Within TASK, RhPt3(110) (space group P4/mmm, no. 123) (7.8 Å film) is found to have a WF of 5.26 eV.